compound, space group, system, method, remark, result
VAu3SSe3, R3m, -, PET-OMAD-S+D3(BJ) (machine-learned potential), without LO-TO splitting, maximum zone-center phonon frequency (no LO-TO splitting) 364 cm^-1
Cu, Fm-3m, +1% biaxial strain in the (110) plane, EAM (force field), -, strain energy 1.711 meV per atom; mean biaxial stress (tension positive) 2.304 GPa